Calculated properties

## the reaction CH2CHCHCH2* → CH2CHCCH2* + H* on Ir(111)
rev-vdW-DF2 results
remark: not checked against measurements
reaction energy (each species adsorbed separately): -0.33 eV

## deposition of TiSi2(s) from TiF4(g) and 4 SiH4(g), releasing 2 SiF2(g) and 8 H2(g)
optB88-vdW//rev-vdW-DF2 results
remark: this method missed its lab check, putting depositions too far uphill
electronic reaction energy: 1.90 eV
reaction free energy with each gas at 1 bar (200 °C): -1.14 eV
reaction free energy with each gas at 1 bar (300 °C): -1.71 eV
reaction free energy with each gas at 1 bar (400 °C): -2.30 eV

## Cu2O(100) with 5.6 bridging OH per nm² (a model of copper's native oxide), tetrakis(dimethylamido)hafnium adsorbed on a full inhibitor layer of acetylacetone (enol) (bound by Hacac + OH* → C5H7O2* + H2O; 2.8 per nm²), 1.43 nm² cell, gas at 10 Pa
transition-state theory on optB88-vdW//r2SCAN+rVV10 results
remark: not checked against measurements; with estimated vibrations
log10 of the equilibrium fractional coverage by the intact molecule, ignoring reactions (250 °C): -8.4

## a single Co adatom on Co(0001) with a quarter monolayer of I
transition-state theory on RPBE results
remark: not checked against measurements; the added element's arrangement is assumed; the prefactor is assumed, and may be tenfold off
rate per path of hopping in the easiest direction (25 °C): 1.6e+07 s⁻¹
rate per path of hopping in the easiest direction (100 °C): 2.7e+08 s⁻¹
rate per path of hopping in the easiest direction (250 °C): 7.2e+09 s⁻¹
rate per path of hopping in the easiest direction (400 °C): 4.7e+10 s⁻¹

## hafnium silicate (I4_1/amd), fluorine substitutional on oxygen, charge +1, atom: Si with 3 O at 1.59 Å and 1 F at 1.68 Å, 1.7 Å from the defect
PBEsol ΔSCF on r2SCAN geometries results
remark: such values missed their lab check; the frozen core may make Si's shifts 10 to 20% too large
core-level Si 2p binding-energy shift (relative to the perfect crystal): 1.23 eV

## non-crystalline Ga-Zn oxide of metal composition Ga:Zn = 1:2, O atom (bonded to 4 Zn; 3.53 Å from the defect) at an O vacancy (charge 0; the missing O was bonded to 1 Ga and 2 Zn; nearest metals Ga at 1.5 Å, Zn at 1.6 Å, Zn at 2.0 Å, Ga at 3.1 Å and Zn at 3.6 Å)
LAK on r2SCAN geometries results
remark: such values missed their lab check; a learned potential made the glass
quadrupole coupling C_Q of ¹⁷O: 4.31 MHz

## bare W(110), ordered monolayer of the phosphonic acid C12H24F3O3P (R-PO(OH)2 → RPO3H* + ½ H2, R = 12,12,12-trifluorododecyl), 3.54 molecules per nm², 1 per cell
optB88-vdW on rev-vdW-DF2 geometries results
remark: not checked against measurements; noisy by about 0.05 eV
work function of the uncoated surface: 5.06 eV

## 4H-silicon carbide, carbon–silicon divacancy (Va_C–Va_Si), 4H polytype, charge +1, spin 3/2, on the hexagonal site of C and the hexagonal site of Si, about C3v symmetry, nucleus: Si with 4 C at 1.88 to 1.89 Å, 3.58 Å from the atom with the most spin, mean of 3 alike
PBEsol on HSE06 geometries results
remark: a state with opposed spins is lower; not HSE06's ground state; not a gapped ground state in this method
net spin on the atom (in its Voronoi cell): 0.001 electrons

## the reaction SiH3N(C(CH3)(NCH(CH3)2))(CH(CH3)2)* → SiH2N(C(CH3)(NCH(CH3)2))(CH(CH3)2)* + H* on Si-terminated NiSi2(111)
r2SCAN+rVV10//rev-vdW-DF2 results
remark: not checked against measurements
reaction energy (each species adsorbed separately): -1.43 eV

## pristine wurtzite ZnO(10-10), reaction Zn(OiPr)2* + 2 H* (on O) → Zn vacancy holding 2 H + Zn(OiPr)2(g) at a top Zn atom (originally bonded to 3 O), in-plane supercell area: 1.34 nm2
rev-vdW-DF2//r2SCAN+rVV10 results
remark: not checked against measurements
desorption energy of the etch product: 3.28 eV

## fcc Cu(111) / C54 TiSi2(001) junction, written from lowest layer to highest, supercell of 13:4 surface cells, strained by no more than 2.4%, each crystal's close-packed rows at 15° to those just beneath, a-axis shortest, c-axis longest
r2SCAN + Landauer transport results
remark: this method missed its lab check on sharp joins of pure metals; an idealized interface
specific resistance: 1.87 fΩ m²
mean electron reflection probability (incident from the lower Cu): 72.2 %
mean electron reflection probability (incident from the upper TiSi2): 43.5 %
Landauer conductance per area: 0.3087 ×10¹⁵ S/m²

## In/Ta co-doped tetragonal HfO2 (P42/nmc) with 6.25% In and 6.25% Ta on the cation sites, zero external stress, random alloy modelled by one Hf28In2Ta2O64 SQS
r2SCAN+rVV10 results
remark: the tetragonal cell is distorted, and is tetragonal only on average
effective coordination number of In: 5.8
mean bond length of In: 2.170 Å
effective coordination number of Hf: 6.5
mean bond length of Hf: 2.131 Å
effective coordination number of Ta: 5.1
mean bond length of Ta: 1.967 Å

## RhF2 adsorbed on the Al/Rh termination of RhAl(110)
optB88-vdW//rev-vdW-DF2 results
remark: the same calculation in rev-vdW-DF2 missed its lab check
formation energy (against Rh(s), HF(g) and H2(g)): -0.55 eV

## amorphous SiC:H dielectric whose H atomic fraction is 42% (represented by Si40C44H60), reaction Si-H + NH3 → Si-NH2 + H2 of one molecule with one Si-H bond, at one 1.49 Å bond picked for a low transition state, with the attacked Si bonded to 1 H and 3 C, and the leaving H to 1 Si, in the product
r2SCAN+rVV10 results
remark: the glass is a bond-switching model
Bader charge of the attacked Si: 2.88 e
Bader charge of the molecule's N: -1.64 e

## bare Ru(0001), reaction HfCp(OMe)3 → C8H13HfO3* + H* (by C-H scission; HfCp(OMe)3 = (cyclopentadienyl)trimethoxohafnium) at a full inhibitor layer of (dimethylamino)trimethylsilane (bound by SiMe3(NMe2) → SiC5H14N* + ½ H2; 1.9 per nm²), 1.57 nm² cell, gas at 10 Pa
transition-state theory on optB88-vdW//r2SCAN+rVV10 results
remark: not checked against measurements; the inhibitors move aside, over an unknown barrier; with estimated vibrations
Arrhenius activation energy of the reaction from the adsorbed state (250 °C): 1.07 eV
log10 of the rate constant of the reaction from the adsorbed state in s⁻¹ (250 °C): -1.9
log10 of the reverse rate constant in s⁻¹ (250 °C): 5.9
log10 of the reaction probability per collision (250 °C): -14.4

## non-crystalline Ga-Zn oxide of metal composition Ga:Zn = 1:1, Ga atom (bonded to 4 O; 3.49 Å from the defect) at interstitial H (charge -1; as H on metal; nearest metals Zn at 1.6 Å, Ga at 2.6 Å, Zn at 2.6 Å, Zn at 3.0 Å and Ga at 3.1 Å)
r²SCAN results
remark: not checked against measurements; a learned potential made the glass; usually not the lowest form at this charge; without the cell's charged background, about 0.2 eV higher per unit of positive charge; with the core hole its sign may differ
initial-state Ga 1s binding-energy shift (relative to its element's mean in the defect-free film): -0.11 eV
initial-state Ga 1s binding-energy shift (relative to the same atom without the defect): -0.13 eV

## amorphous SiO2 with 4.1 OH/nm², reaction O-H* + RuO4 → O-RuO3(OH)* at a full inhibitor layer of CF3COOH (bound by CF3COOH + OH* → C2O2F3* + H2O; 3.4 per nm²), less one molecule per cell,, 1.45 nm² supercell, gas pressure 10 Pa
transition-state theory on optB88-vdW//r2SCAN+rVV10 results
remark: not checked against measurements; one patch of a glass that a learned potential made; the slab has a lower form; with estimated vibrations
Arrhenius activation energy of the reaction from the adsorbed state (250 °C): 1.09 eV
log10 of the rate constant of the reaction from the adsorbed state in s⁻¹ (250 °C): 0.7
log10 of the reverse rate constant in s⁻¹ (250 °C): 11.9
log10 of the forward rate per site in s⁻¹, ignoring the reverse reaction (250 °C): -6.5

## unimolecular gas-phase decomposition of CoH(CO)2 to CoH(CO) + CO
ωB97M-V//ωB97X-D3(BJ) results
remark: not checked against measurements
bond dissociation energy at 0 K: 0.77 eV

## one N atom replacing one O atom in amorphous In-Ga oxide (In:Ga atomic ratio 1:2), fourfold oxygen site, Ga–O bonds of 1.88, 1.94, 2.03 and 2.07 Å before substitution, εF at the CBM, ½N2 and ½O2 as references
HSE06 (relaxed in HSE06) results
remark: a learned potential made the glass; not checked against measurements, and a related check on crystals missed; one site in one model
formation energy (charge +1): 6.04 eV
formation energy (charge 0): 5.22 eV
formation energy (charge -1): 3.92 eV

## Σ67 (337)[1-10] symmetric tilt grain boundary in diamond-cubic C
HSE06 results
remark: not checked against measurements; a lower structure may exist
grain boundary energy: 3.364 J/m²

## amorphous InGaZnO4 of low density (5.53 g/cm³), O atom (bonded to 1 Ga and 2 Zn; 2.69 Å from the defect) at interstitial H (charge +1; as a hydroxyl; nearest metals Zn at 2.5 Å, Ga at 2.7 Å, In at 2.8 Å, Zn at 2.9 Å and Zn at 3.0 Å)
r²SCAN results
remark: not checked against measurements; a learned potential made the glass; without the cell's charged background, about 0.2 eV higher per unit of positive charge; with the core hole its sign may differ
initial-state O 1s binding-energy shift (relative to its element's mean in the defect-free film): -0.08 eV
initial-state O 1s binding-energy shift (relative to the same atom without the defect): 0.13 eV

## SiCl3OH adsorbed on Ru/Si-terminated CsCl-type RuSi(110)
detailed balance with unit sticking on rev-vdW-DF2 results
remark: this method missed its lab check on binding energies
log10 of the desorption rate constant in s⁻¹ (200 °C): 11.6
log10 of the desorption rate constant in s⁻¹ (300 °C): 12.5
log10 of the desorption rate constant in s⁻¹ (400 °C): 13.1

## InAs (F-43m), P on As's site at the intrinsic stacking fault on (111), charge 0
PBEsol on rescaled r2SCAN geometries (VASP) results
remark: not checked against measurements
segregation energy (on the site nearest the fault plane, negative if bound): -0.001 eV
segregation energy (on the lowest site near the fault, negative if bound): -0.001 eV

## gaseous AlCl3(AsH3)⁺, doublet, in loosely held pieces, cation of: (arsine)trichloroaluminium
ωB97X-D3(BJ) results
remark: DFT may falsely share the charge between the ion's pieces
Hirshfeld charge on the Al atom: 0.60 e
least positive Hirshfeld charge on one Cl atom: -0.12 e
most positive Hirshfeld charge on one Cl atom: -0.06 e
Hirshfeld spin population on the Al atom: 0.01
lowest Hirshfeld spin population on one Cl atom: 0.00
highest Hirshfeld spin population on one Cl atom: 0.18